Computed values

- Sb$_{4}$SSe$_{2}$Te$_{3}$ (space group #8), atomically thin sheet, 1 ML: PET-MAD-S 1.6+D3(BJ) (machine-learned potential) cleavage energy E$_{cl}$ 0.33 J m⁻²
- lithium aluminide (space group #141), substitutional Au impurity at the Li site, (001)-oriented, in-plane biaxial strain of -0.75%, 1 of 16 sites doped: rev-vdW-DF2 DOS near E$_{F}$ (about ±0.4 eV) 0.171 states/eV per atom
- SnPb$_{3}$Se$_{2}$Te$_{2}$ (space group #12), (100)-oriented surface, 21.6 Å slab: DFT (PBEsol) calculated lowest direct band-gap energy E$_{dir}$ 0.206 eV
- GaAl$_{2}$As$_{3}$ (space group #44), (100)-oriented surface, 12.1 Å slab: HSE06@PBE electron affinity χ 3.89 eV
- Ta2MoCo (space group Fm-3m), (110) surface, 8.8 Å film: DFT (PBEsol) calculated band gap 0.00 eV
- WMoTe$_{4}$ (space group #51), atomically thin sheet, 3L: revTPSS calculated band gap 0.90 eV
- SrMg2N2 (space group P-3m1), (11-20) surface, 5.5 Å film: DFT (PBE) ionization potential 3.28 eV
- Ni$_{4}$ZnCdO$_{8}$ (space group #82): DFT (r2SCAN) (remark: doubtful: it includes the strain energy of another functional's geometry) formation energy per atom -1.19 eV/atom